With r²SCAN, we obtain for RbCuMnTe2 in #119 a net magnetization of 1.00 μB/atom. Calculations on MnGaGe in #129 (nonmagnetic calculation) with LAK (remark: doubtful: it includes the strain energy of another functional's geometry) yield an energy referenced to the solution from a ferromagnetic initial guess of 1063 meV per Mn atom.